crystal & space group & method & result \\
\hline
ScIrO4 & P21/c & r2SCAN meta-GGA & density 7.46 g/cm³; energy above competing phases 29 meV/atom; cohesive energy 5.81 eV/atom \\
half-Heusler MgLiSb (110) & - & r2SCAN+rVV10 & surface energy 0.66 J/m² \\